Calculations on ordered Mg0.5Zn0.5O in R3m with PBEsol yield a volume per atom of 11.9 Å³/atom.
Calculations on Zr2NTe in Pmm2 ((100) biaxial strain, ε = -1.5%) with PBE yield a volume per atom of 18.0 Å³/atom.
Calculations on Mo3Ag in P2/m with EAM (force field) yield a volume per atom of 16.4 Å³/atom.
Calculations on Ba2CuSe3 in P-6 with PBEsol yield a volume per atom of 38.0 Å³/atom.